Calculated properties

Q: What does AM05 give for Hg2ZnMgO4 [P-1]?
A: The K_0 is 97 GPa.

Task: estimate the DFT-PBEsol result for AuCu2Sn [I-4m2].
Answer: resistivity–mean free path product in the basal plane 10.23 10⁻¹⁶ Ω m², ρλ figure of merit for c-axis transport 11.30 10⁻¹⁶ Ω m², Voigt-Reuss-Hill Poisson ratio ν_VRH 0.418, longitudinal acoustic velocity (polycrystalline average) 3.655 km/s, transverse elastic wave velocity in the polycrystal 1.369 km/s and Debye temperature from elastic constants 185.9 K

Task: estimate the DFT-PBEsol result for Ni6Lu2YCa3 [Cmmm].
Answer: minimum optical phonon frequency ω_min at the Γ point (imaginary modes negative) 59.83 cm-1

Task: estimate the DFT-HSE06 result for In2MgSeS2Te [P1].
Answer: calculated bandgap energy 2.2 eV

Task: estimate the DFT-PBEsol result for CuIrHf [Cmcm] ((010) in-plane biaxial strain of -1.5%).
Answer: calculated bandgap energy 0.0 eV

Task: estimate the DFT-r2SCAN result for Pd2Ag3 [C2/m].
Answer: cell volume per atom 16 Å3/atom

Task: estimate the DFT-HSE06 result for Ga3P2Sb [Cm].
Answer: heat of formation -0.4 eV atom⁻¹

Q: What does DFT-PBEsol give for RbPN2 [Fd-3m]?
A: The static relative permittivity is 13.